Formula & Symmetry & System & Functional & Remark & Result & expt. \\
\hline
silicon carbide (SiC) & P4$_2$/mnm & - & HSE & - & theoretical band gap 2.97 eV & SiC (hexagonal, P63mc): band gap 3.26 eV \\
Al$_5$Ag & P4/mmm & - & MACE-MPA-0 (machine-learned potential) & - & volume 16.6 Å³ per atom & - \\
Sn$_3$AgBa & I4mm & - & HSE & - & lowest optical phonon at the zone centre (negative if imaginary) 53.67 cm⁻¹ & - \\
Ir$_7$Fe & Fm$\bar{3}$m & - & HISS & not the ground state; doubtful & density of states within about 0.2 eV of the Fermi level 0.554 states/eV per atom & - \\
SnGe$_7$C$_2$ & I$\bar{4}$m2 & (100) biaxial strain, ε$_∥$ = +2%, ε$_⊥$ = 0 & r²SCAN & - & energy relative to the unstrained cell 9.347 meV/atom; mean in-plane stress, positive in tension 3.777 GPa & - \\
VNb$_3$Ta$_4$ & P4/mmm & - & DFT-LDA & - & density of states within about 0.2 eV of the Fermi level 1.530 states/eV per atom & - \\
CrSbF$_6$ & R$\bar{3}$ & - & HSE & without LO-TO splitting & top optical phonon 596 cm⁻¹ & - \\
Ag2HgSiS4 & Pmn21 & - & MACE-MPA-0 (machine-learned potential) & - & volume 23.2 Å³ per atom & - \\